Calculated properties

Crystal & Space group & System & Functional & Remark & Result \\
\hline
amorphous InGaO_x (In/Ga = 3/1) & - & O atom (bonded to 3 In at 2.00 to 2.13 Å), quenched structure 6, no defects & LAK on r²SCAN geometries & such values missed their lab check; a learned potential made the glass & quadrupole coupling C_Q of ¹⁷O 4.41 MHz \\
NiSi & Pnma & randomly placed Al atoms on Si sites, 3.1 per 100 lattice sites, or 6% of the Si sites & r²SCAN on PBEsol geometries & - & density of states at the Fermi level 0.24 states/(eV atom) \\
(101) surface of α-cristobalite SiO2 with a single-silanol density of 4.9 nm⁻² & - & N atom (in Cl2H2NV; bonded to 2 H and V; donating an H bond to O) of the adsorbed product of the step O-VCl3* + NH3 → O-VCl2(NH2)* + HCl (earlier: VCl4 binds at O-H and loses Cl as HCl), coverage 0.61 × 10¹⁴ cm⁻² & PBEsol ΔSCF on r²SCAN+rVV10 geometries & not checked against measurements; the product may have lower forms & core-level N 1s binding-energy shift (relative to N bonded to 3 H in gaseous NH3) -1.44 eV \\
BP (F-43m) with 3.12% of the B atoms replaced by C (1.3×10²¹ cm⁻³) & - & periodically repeated neutral dopants, lattice constants fixed at the undoped r2SCAN values, no SOC & LAK on r²SCAN geometries & not checked against measurements; the Fermi level is uncertain & Fermi level above the conduction band edge 0.210 eV \\